Simulation summary

When the reaction C3H7O* → C3H6 + OH* at a full inhibitor layer of isopropanol (bound by iPrOH → C3H7O* + ½ H2; 4.0 per nm²) on pristine W(110) (A = 1.48 nm² per cell) is calculated with optB88-vdW//r2SCAN+rVV10 (remark: r2SCAN+rVV10 missed its lab check on layers' densities and losses), the activation energy is 0.98 eV, the largest barrier from any local minimum along the path is 0.92 eV, the reaction energy excluding product desorption is 0.36 eV, the reaction energy to the separated products is 0.89 eV and the desorption energy of the gaseous by-product is 0.53 eV.
When the reaction MoCl5 → MoCl4* + Cl* at a full inhibitor layer of acetylacetone (enol) (bound by Hacac + OH* → C5H7O2* + H2O; 3.3 per nm²) on amorphous HfO2 with 6.7×10¹⁴ OH/cm² (A = 1.19 nm² per cell) is calculated with optB88-vdW//r2SCAN+rVV10 (remark: not checked against measurements; in the adsorbed product the ligand only bridges to the surface; one patch of a glass that a learned potential made), the adsorbed-product state energy with respect to the isolated reactants is 0.38 eV.
We ran ωB97M-V//r2SCAN+rVV10 on the reaction O-H* + Hf(MeCp)2Me(OMe) → O-Hf(MeCp)2Me* + MeOH (Hf(MeCp)2Me(OMe) = methoxo(methyl)bis(methylcyclopentadienyl)hafnium) on SiO2(101) (α-cristobalite, 4.9 single SiOH/nm²) (A = 1.63 nm² per cell) (remark: not checked against measurements) and found that its adsorbed-product state energy with respect to the isolated reactants is -1.63 eV, its energy of the separated products relative to the separated reactants is -0.90 eV and its desorption energy of the gaseous by-product is 0.73 eV.
When the reaction [C6H5N]H* + AlH3(NMe3) → [C6H5N]AlH2(NMe3)* + H2 (AlH3(NMe3) = trihydrido(trimethylamine)aluminium) at a full inhibitor layer of aniline (bound by aniline → C6H6N* + ½ H2; 4.5 per nm²), less one molecule per cell, on bare TiN(100) (1.78 nm² cell) is calculated with r2SCAN+rVV10, the Bader net atomic charge of the reacting Al at the saddle point is 2.43 e.
When the reaction MoCl5 → MoCl4* + Cl* at a full inhibitor layer of 3-hexyne (bound by hexyne → C6H9* + ½ H2; 3.2 per nm²) on distorted bare cubic TaN(100) surface (1.54 nm² supercell, gas pressure 10 Pa) is calculated with transition-state theory on rev-vdW-DF2//r2SCAN+rVV10 (remark: not checked against measurements; each molecule is taken to wait as the bound ion; from a constrained structure, not a true saddle; its electronic state is in doubt; the adsorbed precursor is ionized, so this holds only at about one per cell; the ideal slab's distortion is peculiar to this cell; the inhibitors move aside, over an unknown barrier; the top may be a constrained point on the way into the layer; with estimated vibrations), the activation energy for reaction out of the adsorbed state from the Arrhenius equation at 400 °C is 2.16 eV, the log10 of the forward rate constant from the adsorbed state (s⁻¹) at 400 °C is -5.7 and the log10(forward TOF / s⁻¹) at 400 °C, without the back reaction is -9.0.
We ran transition-state theory on r2SCAN+rVV10 on the reaction [C4H9S]* + Ru(EtCp)2 → EtCp* + [C4H9S]Ru(EtCp) (Ru(EtCp)2 = bis(ethylcyclopentadienyl)ruthenium) at a full inhibitor layer of butanethiol (bound by BuSH + OH* → C4H9S* + H2O; 3.8 per nm²), less one molecule per cell, on disordered RuO2 layer on Ru(0001), with 3.8 OH per nm² (a model of ruthenium's native oxide) (1.57 nm² supercell, gas pressure 10 Pa) (remark: not checked against measurements; from a constrained structure, not a true saddle; one patch of a glass that a learned potential made; the reference layer relaxed to a lower form; with estimated vibrations) and found that its activation energy for reaction out of the adsorbed state from the Arrhenius equation at 250 °C is 2.91 eV, its log10 of the frequency factor for reaction of the adsorbed molecule in s⁻¹ at 250 °C is 13.5 and its log10 of the forward rate constant from the adsorbed state (s⁻¹) at 250 °C is -14.5.
We ran r2SCAN+rVV10 on Mo(CO)6 adsorbed on pristine Cu(100) (A = 1.01 nm² per cell) and found that its difference in cell dipole moment, after minus before adsorption (positive if its positive end points outward) is 0.17 e Å, its work-function shift on adsorption is -0.31 eV and its zero-point correction to the adsorption energy, ΔE_ZPE is 0.00 eV.
We ran transition-state theory on rev-vdW-DF2//r2SCAN+rVV10 on the reaction Ru(cymene)(chd) → C16H21Ru* + H* (by C-H scission; Ru(cymene)(chd) = (1,3-cyclohexadiene)(p-cymene)ruthenium) on pristine Pt(111) (1.07 nm² supercell, gas pressure 10 Pa) (remark: this method missed its lab check on sticking probabilities; a higher saddle may lie on the way; crowded by its periodic images; its electronic state is in doubt) and found that its log10 of the reverse rate constant in s⁻¹ at 250 °C is 7.9 and its log10 γ (γ = reaction probability per collision) at 250 °C is 0.0.
When the reaction O-H* + MoO2Cl2 → O-MoO2Cl* + HCl on hydroxylated rutile SnO2(110) with terminal and bridging OH at 4.7 and 4.7 per nm² respectively (A = 1.29 nm² per cell) is calculated with HSE06-D3(BJ)//r2SCAN+rVV10 (remark: not checked against measurements; sensitive to the slab's thickness), the adsorbed-product state energy with respect to the isolated reactants is -0.74 eV, the energy of the separated products relative to the separated reactants is -0.50 eV and the desorption energy of the gaseous by-product is 0.24 eV.
When the reaction Mo(NMe2)3* + H2 → MoH(NMe2)2* + HNMe2 on amorphous WO3 with 4.1 OH per nm² (a model of tungsten's native oxide), carrying the product of O-H* + Mo(NMe2)4 → O-Mo(NMe2)3* + HNMe2 (1.46 nm² cell, gas at 10 Pa) is calculated with transition-state theory on r2SCAN+rVV10 (remark: not checked against measurements; one patch of a glass that a learned potential made; the precursor's own reaction is doubtful), the log₁₀ of the net reaction rate per surface site (s⁻¹) at 150 °C, side reactions ignored is -8.3, the log₁₀ of the net reaction rate per surface site (s⁻¹) at 250 °C, side reactions ignored is -6.3, the log₁₀ of the net reaction rate per surface site (s⁻¹) at 350 °C, side reactions ignored is -4.9 and the log₁₀ of the net reaction rate per surface site (s⁻¹) at 450 °C, side reactions ignored is -3.9.
We ran transition-state theory on HSE06-D3(BJ)//r2SCAN+rVV10 on the reaction MoO2(acac)* + H2 → MoHO2* + Hacac on Cu2O(100) with 5.6 bridging OH per nm² (a model of copper's native oxide), carrying the product of O-H* + MoO2(acac)2 → O-MoO2(acac)* + Hacac (1.43 nm² supercell, gas pressure 10 Pa) (remark: not checked against measurements; the precursor's own reaction is doubtful) and found that its activation energy for reaction out of the adsorbed state from the Arrhenius equation at 250 °C is 1.21 eV, its log10 of the forward rate constant from the adsorbed state (s⁻¹) at 250 °C is -0.6, its log10 of the reverse rate constant in s⁻¹ at 250 °C is 8.1, its Arrhenius activation energy of the gaseous product's desorption step, 250 °C is 0.69 eV, its log10[k_des(product) (s⁻¹)] at 250 °C is 11.5 and its log10 γ (γ = reaction probability per collision) at 250 °C is -13.4.
When the reaction Mo(cht)(CO)3 → Mo(cht)(CO)2* + CO* (Mo(cht)(CO)3 = tricarbonyl(cycloheptatriene)molybdenum) at a full inhibitor layer of acetic acid (bound by AcOH → C2H3O* + O* + ½ H2; 3.9 per nm²), less one molecule per cell, on bare Mo(110) (1.54 nm² cell) is calculated with r2SCAN+rVV10 (remark: not checked against measurements), the adsorbed-product state energy with respect to the isolated reactants is -2.00 eV.
We ran transition-state theory on r2SCAN+rVV10 on the reaction [C4H9O3P]H* + HfCl4 → [C4H9O3P]HfCl3* + HCl at a full inhibitor layer of butylphosphonic acid (bound by BuPO3H2 → PC4H10O3* + H*; 2.8 per nm²) on Co native oxide surface model: wurtzite CoO(0001), 5.7 OH/nm², all bridging (1.40 nm² supercell, gas pressure 10 Pa) (remark: not checked against measurements; a chelated product may be lower; from a constrained structure, not a true saddle; the rate leaves out the wait in a deeper state, so may be far too fast; the top is only an upper limit; the top may be a constrained point on the way into the layer; with estimated vibrations) and found that its log10 of the reverse rate constant in s⁻¹ at 250 °C is 5.3.
When the reaction Cu(hfac)2 → Cu(hfac)* + hfac* (Cu(hfac)2 = bis(hexafluoroacetylacetonato)copper) on pristine Ru(0001) (A = 1.57 nm² per cell) is calculated with rev-vdW-DF2//r2SCAN+rVV10 (remark: not checked against measurements), the adsorbed-product state energy with respect to the isolated reactants is -4.02 eV.
When the reaction Ru(acac)2* + H2 → RuH(acac)* + Hacac on amorphous Si3N4 with 4.3 NH2 and 4.3 NH per nm², carrying the product of N-H* + Ru(acac)3 → N-Ru(acac)2* + Hacac (2.33 nm² supercell, gas pressure 10 Pa) is calculated with transition-state theory on rev-vdW-DF2//r2SCAN+rVV10 (remark: not checked against measurements; its edge-sharing tetrahedra may be unusually reactive; one patch of a glass that a learned potential made; the slab has a lower form), the Arrhenius activation energy of the gaseous product's desorption step, 250 °C is 0.96 eV and the log10[k_des(product) (s⁻¹)] at 250 °C is 8.1.
When the reaction O-H* + SiMe2Cl2 → O-SiMe2Cl* + HCl (SiMe2Cl2 = dichlorodimethylsilane) on amorphous Al2O3 with 7.2×10¹⁴ OH/cm² (A = 1.11 nm² per cell) is calculated with optB88-vdW//r2SCAN+rVV10 (remark: r2SCAN+rVV10 missed its lab check on barriers; a lower path may exist; an adduct forms first, over the path's highest saddle; one patch of a glass that a learned potential made; the slab has a lower form), the transition-state energy (relative to the separated reactants, after an earlier step) is -0.97 eV and the transition-state energy of an earlier step on adsorption (relative to the separated reactants) is -0.34 eV.